DFT results

compound  case  method  remark  d_min of the C atom (bond to Mo) [Å]  qB(C), the net Bader charge [e]
interstitial C in a stack of a-SiO2 between Mo(110) electrodes, O-enriched by 1.8 per nm²  in the electrode's outer plane at interface 1, 8.9×10¹³ per cm²  r²SCAN  one site in one model  1.96  -1.43